First-principles data

HfCl4 adsorbed on bare Cu(110), coverage 0.93 per nm², intact by rev-vdW-DF2 → shortest bond from adsorbate Hf to surface Cu 2.75 Å